When PtPdGe4 [P4/mmm] is calculated with PET-OMAD-S (machine-learned potential), the compression modulus is 116 GPa.

When SrNiRuGe2 [I-4m2] ((001)-plane biaxial strain: +3%) is calculated with AM05, the DOS near E_F (about ±0.2 eV) is 0.562 states/eV per atom, the strain energy per atom is 16.85 meV atom⁻¹ and the average in-plane stress (tensile positive) is 4.332 GPa.

We ran r2SCAN+D3(BJ) on Bi4As2Se3 [P-3m1] (-1% [1-100] uniaxial strain) and found that its theoretical E_g is 0.5 eV.

When Fe6ZnGe [P4/mmm] (+1.6% equibiaxial strain in (001), other strain components zero) is calculated with OFR2, the DOS near E_F (about ±0.2 eV) is 0.438 states/eV per atom, the spin polarisation in the vicinity of the Fermi level is -52.72 % and the maximum spin magnetic moment on a single atom is 2.545 Bohr magnetons.

When YGe3 [Cmcm] (+2.4% equibiaxial strain in (010), other strain components zero) is calculated with GGA-PBEsol, the lowest ω_opt(Γ) (< 0 if imaginary) is 47.44 cm⁻¹.

We ran LDA on SnPbSi [Imm2] and found that its volume is 29 A^3/atom.

We ran GGA-PBEsol on RaAuOF [P4/nmm] and found that its lowest ω_opt(Γ) (< 0 if imaginary) is -214.6 cm⁻¹.

We ran GGA-PBEsol on YCu2GeP [I4mm] and found that its E_form is -0.6 eV atom⁻¹.

We ran MACE-MPA-0 (machine-learned potential) on Zr2RuCo3 [R-3m] (remark: without LO-TO splitting) and found that its top zone-centre optical mode is 268 cm⁻¹.

When LaZnGe [P6/mmm] is calculated with HSE06, the DOS near E_F (about ±0.2 eV) is 0.468 states/eV per atom.

When BeZnSe2 [Pmn21] is calculated with PET-OMAD-S (machine-learned potential), the lattice thermal conductivity at room temperature, averaged over x, y and z is 17.28 W m-1 K-1 and the mean phonon thermal conductivity κ_ph at room temperature, excluding phonon-isotope scattering is 18.57 W m-1 K-1.

When KGeO3 [P4mm] (in the KSnO3 lattice) is calculated with r²SCAN, the mean NN distance is 2.055 Å and the ⟨d⟩ from the Ge site to its 5 NNs is 1.925 Å.